* La2Zn5Ga3 (space group Ibam): linear response in r2SCAN electron-phonon coupling λ in r2SCAN 0.36
* CuNbO3 (space group #12): HSE06 electronic permittivity 4.58, lowest optical vibration at Γ 42 cm⁻¹, highest vibration at Γ, with the longitudinal shift 959 cm⁻¹